ZrC (Fm-3m), in shear on (110) along [1-10], other stresses relaxed; r2SCAN meta-GGA; shear-induced dilatation at 1.4% shear strain: 0.0 %; shear-induced dilatation at 3.5% shear strain: 0.2 %; shear-induced dilatation at 7% shear strain: 0.7 %; shear-induced dilatation at 10.5% shear strain: 1.5 %
SiC (F-43m, No. 216), in compression along [111], other stresses relaxed; r2SCAN meta-GGA; relative volume change at 12% compressive strain: -9.0 %; relative volume change at 14% compressive strain: -10.3 %; relative volume change at 16% compressive strain: -11.5 %; relative volume change at 18% compressive strain: -12.6 %; relative volume change at 20% compressive strain: -13.6 %; relative volume change at 22% compressive strain: -14.6 %
TaC (Fm-3m, No. 225), in tension along [100], other stresses relaxed; r2SCAN meta-GGA (remark: past the first instability in r2SCAN); volumetric strain at a tensile strain of 5%: 3.5 %
Ga2O3 (R-3c, No. 167), corundum-type structure, in tension along [10-10], other stresses relaxed; r2SCAN meta-GGA; volumetric strain at a tensile strain of 1%: 0.4 %; volumetric strain at a tensile strain of 2.5%: 1.0 %; volumetric strain at a tensile strain of 5%: 2.0 %; volumetric strain at a tensile strain of 7.5%: 3.0 %; volumetric strain at a tensile strain of 8.8%: 3.6 %; volumetric strain at a tensile strain of 10%: 4.2 %
SiO2 (P4_2/mnm, No. 136), rutile-type structure, in tension along [001], other stresses relaxed; r2SCAN meta-GGA (remark: past the first instability in r2SCAN); volumetric strain at a tensile strain of 32.5%: 17.8 %
Ni (Fm-3m), in tension along [111], other stresses relaxed; DFT (PBEsol) (remark: past the first instability in PBEsol); volumetric strain at a tensile strain of 15%: 10.0 %; volumetric strain at a tensile strain of 17.5%: 11.8 %; volumetric strain at a tensile strain of 20%: 13.7 %; volumetric strain at a tensile strain of 22.5%: 15.6 %; volumetric strain at a tensile strain of 25%: 17.6 %; volumetric strain at a tensile strain of 27.5%: 19.5 %
MoSi2 (P6_222, No. 180), C40 structure, in shear on (0001) along [-12-10], other stresses relaxed; r2SCAN meta-GGA (remark: treated as a metal, though r2SCAN gives it a small gap); shear-induced dilatation at 24.5% shear strain: 3.8 %
Si (Fd-3m, No. 227), ordered alloy formed by replacing 1 out of every 16 Si atoms with Se, neutral Si15Se cell of symmetry R3m, in shear on (111) along [11-2], other stresses relaxed; r2SCAN meta-GGA (remark: the cell distorts with no load, and only one orientation of that was followed; a metastable form, as the cell has a lower one with no load); shear-induced dilatation at 11.8% shear strain: -0.3 %